Simulation summary

O vacancy with 2 H atoms added near the interface between amorphous SiO2 and β-Ga2O3(-201), interface 1, 1.0 Å deep in β-Ga2O3 by TASK (remark: one site in one model; a metastable level in HSE06; includes a wider rearrangement of the stack; its depth differs with its charge; the same calculation in HSE06 missed its lab check) → ε(+2/+1) above the β-Ga2O3 valence band maximum 3.47 eV, ε(+1/0) above the β-Ga2O3 valence band maximum 1.64 eV